{"compound": "GdSb", "space_group": "#225", "system": "(001) face, 12.2 Å thin film", "method": "LDA", "maximum local spin moment [μ_B]": 6.779}
{"compound": "Al4CuRu", "space_group": "#166", "system": "(11-20) face, 8.2 Å thin film", "method": "PBE", "work function Φ [eV]": 4.4}
{"compound": "C2GeSi2Sn", "space_group": "#119", "system": "(100) face, 6.9 Å thin film", "method": "r2SCAN+rVV10", "remark": "doubtful: it includes the strain energy of another functional's geometry", "E_surf [J/m²]": 1.6}
{"compound": "MgO3Si", "space_group": "#12", "observed": "MgO3Si (enstatite, Pbca): static permittivity = 8 (typical rounded value, at MHz to GHz)", "method": "PBE", "static relative permittivity": 14}
{"compound": "Cl2CsO6Rb", "space_group": "#160", "system": "Te(Cl) defect (site 2 of 2), 1 of 6 replaced", "method": "PBE", "lattice parameter along the a axis [Å]": 6.377, "mean dopant–neighbour distance over the 3 closest atoms [Å]": 1.845, "relative change in volume per atom [%]": 1.222}
{"compound": "Cd4S2SeTe", "space_group": "#8", "method": "HSE06@PBE", "calculated band gap E_g [eV]": 1.2}
{"compound": "HfZr3C3N", "space_group": "R3m", "system": "W substituting for Hf, 1 in 4", "method": "PET-OMat-S (machine-learned potential)", "substitution energy [eV]": 3.0}
{"compound": "alpha-MnTe", "space_group": "P63/mmc", "system": "(11-20) surface, 6.3 Å film", "method": "LDA", "remark": "not the ground state", "total magnetic moment per atom [μB/atom]": 2.0}
{"compound": "Pb8SSe3Te4", "space_group": "#139", "method": "PET-MAD-S 1.6 (machine-learned potential)", "remark": "doubtful: the cell and its end members may not have kept one structure", "excess enthalpy over a mechanical mixture of P4/mmm Pb2SeTe and P4/mmm Pb2STe [meV/atom]": -0.353}
{"compound": "Sb2Te3", "space_group": "Pnma", "system": "sheet, 1 layer", "observed": "bulk Sb2Te3 (R-3m): band gap = 0.3 eV (300 K)", "method": "PBE0@PBE", "remark": "doubtful", "calculated band gap E_g [eV]": 1.8}
{"compound": "CSi", "space_group": "#156", "system": "Sb(Si) defect (site 3 of 5), 1 of 20 replaced", "method": "PBE", "substitution energy [eV]": 4.4}
{"compound": "CaLa2S4", "space_group": "#122", "system": "P(S) defect, 1 of 16 replaced", "method": "PBEsol", "remark": "doubtful", "total spin moment per cell [μ_B]": 0.111, "maximum local spin moment [μ_B]": 0.042}